Computed values

Ti$_2$Mo$_2$CN$_3$ (space group P3m1), -1% axial strain in the [0001] direction; rev-vdW-DF2 (remark: doubtful); density of states N(E) averaged over approximately E$_F$ ± 0.2 eV: 0.642 states/eV per atom; electron spin polarization in an energy window around E$_F$: -10.21 %; maximum atom-resolved spin moment: 0.365 μ_B